Simulation summary

Within HSEsol, LiCdBN2 in I-4m2 (remark: without LO-TO splitting) is found to have an ω_max(Γ) of 1727 cm⁻¹.
Within PET-OMat-S (machine-learned potential), intermetallic Ni₅BiIn₉ in P31m (remark: without LO-TO splitting) is found to have an ω_max(Γ) of 206 cm⁻¹.